Relaxed structures from a DFT study of the C vacancy at the Lomer edge dislocation in C (Fd-3m)

They can include metastable forms and reference structures, such as a clean host or a free molecule. Learned potentials proposed many of the starting structures, and made any amorphous part.

The defect in the dipole's cell (C559, charge -2), relaxed in r2SCAN:
559
Lattice="12.608 -12.6352 -1.2587 12.6073 12.6352 1.2585 0 0 10.0687" pbc="T T T"
C 12.569 -11.275 -0.001
C 13.958 -10.381 -0.001
C 11.422 -10.338 -0.001
C 12.895 -7.67 -0.001
C 15.438 -7.692 -0.001
C 7.956 -7.574 -0.001
C 10.419 -7.634 -0.001
C 11.675 -6.761 -0.001
C 14.181 -6.775 -0.001
C 16.748 -6.787 -0.001
C 6.717 -6.723 -0.001
C 9.208 -6.744 -0.001
C 5.481 -4.221 0
C 7.963 -4.223 -0.001
C 10.399 -4.129 0
C 12.869 -4.07 0
C 15.415 -4.038 0
C 18.016 -3.978 -0.002
C 20.637 -3.972 0
C 6.723 -3.424 0
C 4.308 -3.295 -0.001
C 9.137 -3.298 0
C 11.563 -3.189 0
C 14.071 -3.15 0
C 16.653 -3.096 -0.002
C 22.003 -3.086 -0.001
C 19.323 -3.003 -0.001
C 5.922 -0.839 0
C 7.527 -0.839 0
C 0.965 -0.47 0
C 3.485 -0.542 0
C 9.967 -0.543 0
C 12.493 -0.471 0.002
C 15.046 -0.418 0.006
C 23.639 -0.42 0.002
C 17.667 -0.321 -0.02
C 21.041 -0.295 -0.001
C 12.443 -12.161 1.257
C 14.048 -9.487 1.257
C 11.532 -9.447 1.256
C 12.849 -8.567 1.257
C 15.402 -8.604 1.257
C 10.373 -8.506 1.255
C 6.721 -5.889 1.26
C 9.216 -5.893 1.257
C 11.68 -5.876 1.257
C 14.185 -5.867 1.258
C 16.75 -5.858 1.258
C 19.328 -5.851 1.258
C 5.468 -5.056 1.259
C 7.973 -5.059 1.258
C 10.431 -5.002 1.257
C 12.906 -4.969 1.258
C 15.443 -4.952 1.258
C 18.033 -4.911 1.258
C 6.724 -2.616 1.258
C 4.374 -2.429 1.258
C 9.073 -2.431 1.258
C 11.479 -2.295 1.258
C 13.997 -2.252 1.258
C 16.607 -2.184 1.258
C 22.066 -2.179 1.258
C 19.311 -2.072 1.258
C 5.637 -1.666 1.258
C 7.812 -1.667 1.258
C 3.308 -1.429 1.258
C 10.142 -1.431 1.258
C 12.624 -1.36 1.258
C 15.169 -1.31 1.258
C 23.506 -1.308 1.258
C 17.821 -1.194 1.258
C 20.882 -1.175 1.258
C 5.157 1.192 1.258
C 8.294 1.191 1.258
C 2.514 1.311 1.258
C 10.946 1.309 1.258
C 13.527 1.355 1.258
C 16.163 1.413 1.258
C 22.658 1.432 1.258
C 20.235 1.668 1.258
C 6.723 2.078 1.258
C 3.965 2.186 1.258
C 9.485 2.187 1.258
C 12.111 2.256 1.258
C 14.681 2.304 1.258
C 21.567 2.439 1.258
C 17.253 2.506 1.258
C 19.047 2.602 1.258
C 5.424 4.902 1.258
C 8.02 4.903 1.258
C 10.614 4.945 1.258
C 13.156 4.967 1.258
C 15.629 5.005 1.258
C 18.075 5.087 1.258
C 6.722 5.844 1.258
C 9.303 5.852 1.258
C 11.869 5.863 1.258
C 14.374 5.878 1.258
C 16.83 5.908 1.258
C 15.65 8.511 1.258
C 10.634 8.604 1.258
C 13.182 8.568 1.258
C 11.981 9.489 1.258
C 14.489 9.45 1.258
C 12.589 -11.274 2.515
C 13.965 -10.381 2.516
C 11.449 -10.338 2.515
C 12.896 -7.67 2.515
C 15.438 -7.692 2.516
C 7.958 -7.571 2.513
C 10.421 -7.633 2.514
C 11.676 -6.76 2.515
C 14.182 -6.775 2.516
C 16.748 -6.787 2.516
C 6.72 -6.721 2.522
C 9.211 -6.743 2.513
C 5.481 -4.221 2.517
C 7.964 -4.223 2.517
C 10.4 -4.129 2.516
C 12.869 -4.07 2.516
C 15.415 -4.038 2.515
C 18.016 -3.978 2.518
C 20.637 -3.972 2.516
C 6.723 -3.424 2.517
C 4.308 -3.295 2.517
C 9.137 -3.298 2.516
C 11.563 -3.189 2.516
C 14.071 -3.15 2.515
C 16.653 -3.096 2.518
C 22.003 -3.087 2.516
C 19.323 -3.002 2.517
C 5.922 -0.839 2.516
C 7.527 -0.839 2.516
C 0.965 -0.47 2.515
C 3.485 -0.542 2.516
C 9.967 -0.543 2.515
C 12.493 -0.471 2.513
C 15.046 -0.418 2.509
C 23.639 -0.42 2.514
C 17.667 -0.321 2.536
C 21.042 -0.295 2.516
C 4.993 0.317 2.516
C 8.456 0.316 2.516
C 2.379 0.428 2.516
C 11.075 0.427 2.515
C 13.63 0.471 2.513
C 16.189 0.531 2.515
C 22.52 0.543 2.514
C 20.066 0.836 2.527
C 6.723 2.998 2.516
C 4.033 3.089 2.516
C 9.414 3.089 2.516
C 12.01 3.147 2.515
C 14.531 3.187 2.513
C 16.961 3.32 2.521
C 21.705 3.301 2.511
C 19.275 3.424 2.516
C 5.406 3.97 2.516
C 8.039 3.97 2.516
C 10.652 4.033 2.516
C 13.207 4.069 2.514
C 15.679 4.133 2.515
C 20.534 4.217 2.508
C 18.087 4.272 2.544
C 9.299 6.781 2.516
C 11.864 6.772 2.516
C 14.369 6.763 2.516
C 16.828 6.753 2.518
C 15.616 7.641 2.517
C 8.015 7.729 2.516
C 10.605 7.689 2.516
C 13.144 7.67 2.516
C 14.577 10.343 2.516
C 12.063 10.385 2.516
C 13.436 11.278 2.516
C 18.614 0.719 2.719
C 12.451 -12.16 3.775
C 14.053 -9.487 3.774
C 11.545 -9.444 3.774
C 12.854 -8.566 3.774
C 15.404 -8.604 3.775
C 10.387 -8.501 3.774
C 6.723 -5.888 3.778
C 9.217 -5.892 3.774
C 11.681 -5.876 3.774
C 14.185 -5.868 3.774
C 16.749 -5.859 3.775
C 19.328 -5.852 3.775
C 5.468 -5.055 3.777
C 7.975 -5.057 3.776
C 10.432 -5.001 3.774
C 12.906 -4.969 3.774
C 15.442 -4.953 3.775
C 18.032 -4.912 3.776
C 6.724 -2.615 3.775
C 4.374 -2.429 3.775
C 9.073 -2.431 3.774
C 11.477 -2.295 3.773
C 13.99 -2.252 3.773
C 16.582 -2.205 3.788
C 22.063 -2.181 3.775
C 19.311 -2.082 3.779
C 5.636 -1.666 3.775
C 7.811 -1.667 3.775
C 3.308 -1.428 3.775
C 10.14 -1.43 3.774
C 12.619 -1.359 3.773
C 15.16 -1.311 3.774
C 23.506 -1.306 3.774
C 17.772 -1.227 3.786
C 20.866 -1.184 3.774
C 5.159 1.192 3.775
C 8.29 1.191 3.774
C 2.52 1.311 3.774
C 10.93 1.31 3.773
C 13.473 1.359 3.771
C 15.954 1.428 3.767
C 22.718 1.435 3.772
C 18.259 1.638 3.804
C 20.403 1.676 3.77
C 6.722 2.076 3.775
C 3.967 2.186 3.775
C 9.48 2.186 3.774
C 12.092 2.253 3.773
C 14.61 2.294 3.77
C 17.011 2.433 3.776
C 21.656 2.44 3.773
C 19.312 2.619 3.78
C 5.424 4.902 3.775
C 8.02 4.903 3.775
C 10.614 4.945 3.774
C 13.155 4.967 3.773
C 15.627 5.007 3.775
C 18.076 5.091 3.788
C 6.722 5.844 3.775
C 9.302 5.851 3.775
C 11.868 5.863 3.774
C 14.373 5.878 3.774
C 16.828 5.91 3.781
C 15.65 8.511 3.776
C 10.634 8.603 3.775
C 13.182 8.568 3.775
C 11.981 9.489 3.775
C 14.489 9.45 3.775
C 12.593 -11.273 5.034
C 13.968 -10.381 5.034
C 11.455 -10.336 5.034
C 12.899 -7.669 5.033
C 15.438 -7.693 5.033
C 7.969 -7.565 5.034
C 10.427 -7.63 5.034
C 11.679 -6.759 5.034
C 14.182 -6.776 5.033
C 16.748 -6.788 5.034
C 6.72 -6.726 5.034
C 9.216 -6.738 5.034
C 5.481 -4.219 5.034
C 7.965 -4.221 5.034
C 10.399 -4.129 5.033
C 12.867 -4.071 5.033
C 15.409 -4.045 5.037
C 18.013 -3.982 5.036
C 20.637 -3.975 5.034
C 6.723 -3.423 5.034
C 4.308 -3.294 5.034
C 9.137 -3.297 5.033
C 11.561 -3.189 5.033
C 14.067 -3.151 5.033
C 16.64 -3.106 5.038
C 22.003 -3.088 5.033
C 19.325 -3.006 5.034
C 5.922 -0.839 5.034
C 7.526 -0.84 5.033
C 0.969 -0.47 5.033
C 3.487 -0.542 5.033
C 9.961 -0.543 5.033
C 12.478 -0.473 5.032
C 15.013 -0.427 5.032
C 23.647 -0.422 5.033
C 17.612 -0.321 5.039
C 21.036 -0.307 5.034
C 4.994 0.316 5.034
C 8.454 0.316 5.033
C 2.382 0.428 5.033
C 11.066 0.427 5.033
C 13.603 0.473 5.032
C 16.117 0.543 5.033
C 22.542 0.548 5.033
C 20.117 0.856 5.039
C 6.722 2.998 5.033
C 4.034 3.088 5.033
C 9.411 3.089 5.033
C 12.001 3.148 5.032
C 14.508 3.189 5.031
C 16.925 3.304 5.032
C 21.732 3.307 5.032
C 19.323 3.433 5.034
C 5.407 3.969 5.033
C 8.038 3.97 5.033
C 10.648 4.033 5.033
C 13.198 4.07 5.032
C 15.662 4.135 5.033
C 18.089 4.239 5.037
C 20.56 4.233 5.033
C 9.299 6.78 5.033
C 11.864 6.772 5.033
C 14.367 6.763 5.034
C 16.826 6.754 5.036
C 15.615 7.642 5.035
C 8.015 7.728 5.033
C 10.605 7.689 5.033
C 13.143 7.67 5.033
C 14.576 10.343 5.033
C 12.063 10.385 5.033
C 13.436 11.279 5.033
C 18.527 0.854 5.065
C 12.451 -12.16 6.293
C 14.053 -9.487 6.293
C 11.545 -9.444 6.293
C 12.854 -8.566 6.293
C 15.404 -8.604 6.292
C 10.387 -8.501 6.293
C 6.723 -5.888 6.29
C 9.217 -5.892 6.294
C 11.68 -5.876 6.293
C 14.183 -5.87 6.293
C 16.748 -5.862 6.292
C 19.328 -5.854 6.292
C 5.468 -5.055 6.291
C 7.975 -5.057 6.291
C 10.432 -5.001 6.293
C 12.905 -4.969 6.293
C 15.437 -4.959 6.292
C 18.031 -4.915 6.292
C 6.723 -2.615 6.292
C 4.374 -2.429 6.292
C 9.072 -2.431 6.292
C 11.474 -2.296 6.292
C 13.985 -2.256 6.292
C 16.58 -2.196 6.292
C 22.067 -2.183 6.292
C 19.322 -2.081 6.292
C 5.636 -1.666 6.292
C 7.81 -1.667 6.292
C 3.309 -1.428 6.292
C 10.138 -1.43 6.292
C 12.614 -1.36 6.292
C 15.148 -1.313 6.292
C 23.508 -1.307 6.292
C 17.766 -1.196 6.292
C 20.873 -1.187 6.292
C 5.16 1.192 6.292
C 8.288 1.191 6.292
C 2.522 1.312 6.292
C 10.925 1.31 6.292
C 13.461 1.36 6.292
C 15.932 1.432 6.292
C 22.725 1.436 6.292
C 18.241 1.668 6.292
C 20.41 1.68 6.292
C 6.723 2.076 6.292
C 3.967 2.186 6.292
C 9.478 2.186 6.292
C 12.086 2.254 6.292
C 14.597 2.297 6.292
C 16.989 2.44 6.292
C 21.666 2.444 6.292
C 19.322 2.627 6.292
C 5.424 4.901 6.292
C 8.019 4.902 6.292
C 10.612 4.945 6.292
C 13.152 4.967 6.292
C 15.622 5.006 6.292
C 18.076 5.075 6.292
C 6.722 5.843 6.292
C 9.302 5.851 6.292
C 11.867 5.863 6.292
C 14.37 5.879 6.292
C 16.829 5.903 6.292
C 15.649 8.513 6.292
C 10.635 8.603 6.292
C 13.182 8.568 6.292
C 11.981 9.489 6.292
C 14.488 9.451 6.292
C 6.72 -6.72 7.545
C 15.409 -4.045 7.547
C 18.013 -3.982 7.548
C 16.64 -3.106 7.547
C 17.612 -0.321 7.546
C 18.526 0.854 7.519
C 20.117 0.856 7.546
C 18.089 4.24 7.548
C 16.826 6.754 7.548
C 15.614 7.642 7.549
C 12.589 -11.274 7.552
C 13.965 -10.381 7.552
C 11.449 -10.338 7.552
C 12.896 -7.67 7.552
C 15.437 -7.693 7.551
C 7.958 -7.571 7.554
C 10.421 -7.634 7.554
C 11.676 -6.76 7.553
C 14.18 -6.777 7.552
C 16.747 -6.788 7.551
C 9.211 -6.743 7.554
C 5.48 -4.221 7.55
C 7.963 -4.223 7.551
C 10.399 -4.129 7.552
C 12.867 -4.071 7.552
C 20.637 -3.975 7.55
C 6.722 -3.424 7.551
C 4.308 -3.295 7.551
C 9.136 -3.298 7.551
C 11.561 -3.189 7.552
C 14.067 -3.151 7.551
C 22.003 -3.088 7.551
C 19.325 -3.006 7.55
C 5.922 -0.839 7.551
C 7.526 -0.84 7.551
C 0.969 -0.47 7.551
C 3.486 -0.542 7.551
C 9.961 -0.543 7.552
C 12.478 -0.473 7.552
C 15.013 -0.427 7.552
C 23.647 -0.422 7.551
C 21.036 -0.307 7.551
C 4.994 0.316 7.551
C 8.454 0.316 7.551
C 2.382 0.428 7.551
C 11.066 0.427 7.552
C 13.604 0.473 7.552
C 16.117 0.543 7.551
C 22.542 0.548 7.551
C 6.722 2.998 7.551
C 4.034 3.088 7.551
C 9.411 3.088 7.551
C 12.001 3.148 7.552
C 14.508 3.189 7.553
C 16.925 3.304 7.552
C 21.731 3.307 7.552
C 19.323 3.433 7.55
C 5.407 3.969 7.551
C 8.038 3.97 7.551
C 10.648 4.033 7.552
C 13.198 4.07 7.552
C 15.662 4.135 7.552
C 20.56 4.234 7.551
C 9.299 6.78 7.551
C 11.864 6.772 7.551
C 14.367 6.764 7.551
C 8.016 7.726 7.551
C 10.605 7.689 7.551
C 13.143 7.67 7.551
C 14.577 10.343 7.551
C 12.064 10.384 7.551
C 13.438 11.279 7.551
C 12.443 -12.161 8.81
C 14.048 -9.488 8.81
C 11.532 -9.447 8.811
C 12.848 -8.567 8.811
C 15.402 -8.604 8.81
C 10.373 -8.506 8.813
C 6.72 -5.889 8.808
C 9.215 -5.893 8.811
C 11.68 -5.876 8.81
C 14.185 -5.867 8.81
C 16.749 -5.859 8.809
C 19.328 -5.852 8.809
C 5.468 -5.056 8.809
C 7.973 -5.059 8.809
C 10.431 -5.002 8.81
C 12.905 -4.969 8.81
C 15.442 -4.953 8.809
C 18.032 -4.912 8.809
C 6.723 -2.616 8.81
C 4.374 -2.429 8.81
C 9.072 -2.431 8.81
C 11.477 -2.295 8.811
C 13.99 -2.252 8.812
C 16.582 -2.205 8.796
C 22.063 -2.181 8.809
C 19.311 -2.082 8.805
C 5.636 -1.666 8.81
C 7.811 -1.667 8.81
C 3.308 -1.428 8.81
C 10.14 -1.43 8.81
C 12.619 -1.359 8.811
C 15.16 -1.311 8.811
C 23.506 -1.306 8.811
C 17.773 -1.227 8.798
C 20.866 -1.184 8.811
C 5.159 1.192 8.81
C 8.29 1.191 8.81
C 2.52 1.311 8.81
C 10.93 1.31 8.811
C 13.473 1.359 8.813
C 15.954 1.428 8.817
C 22.718 1.435 8.812
C 18.259 1.638 8.781
C 20.403 1.676 8.814
C 6.722 2.076 8.81
C 3.967 2.186 8.81
C 9.48 2.185 8.81
C 12.092 2.253 8.812
C 14.61 2.294 8.814
C 17.011 2.433 8.809
C 21.656 2.44 8.811
C 19.312 2.619 8.805
C 5.424 4.901 8.81
C 8.02 4.902 8.81
C 10.614 4.945 8.81
C 13.155 4.967 8.811
C 15.627 5.007 8.809
C 18.076 5.091 8.796
C 6.722 5.843 8.81
C 9.302 5.851 8.81
C 11.868 5.863 8.811
C 14.373 5.878 8.81
C 16.828 5.91 8.803
C 15.65 8.512 8.809
C 10.635 8.603 8.81
C 13.182 8.568 8.81
C 11.981 9.489 8.81
C 14.489 9.45 8.809
C 18.613 0.72 9.866
C 18.087 4.272 10.04
C 4.993 0.316 10.068
C 8.456 0.316 10.068
C 2.379 0.428 10.069
C 11.075 0.426 10.069
C 13.63 0.471 10.071
C 16.19 0.531 10.069
C 22.52 0.543 10.07
C 20.066 0.836 10.057
C 6.723 2.998 10.068
C 4.033 3.088 10.068
C 9.414 3.089 10.069
C 12.01 3.147 10.07
C 14.531 3.187 10.072
C 16.961 3.32 10.064
C 21.705 3.301 10.073
C 19.275 3.424 10.068
C 5.406 3.97 10.068
C 8.039 3.97 10.068
C 10.652 4.033 10.069
C 13.207 4.069 10.071
C 15.679 4.133 10.07
C 20.534 4.217 10.076
C 9.299 6.781 10.068
C 11.864 6.772 10.068
C 14.369 6.763 10.068
C 16.828 6.753 10.066
C 15.616 7.641 10.067
C 8.015 7.728 10.068
C 10.605 7.689 10.068
C 13.144 7.67 10.068
C 14.576 10.343 10.068
C 12.063 10.385 10.069
C 13.437 11.278 10.069
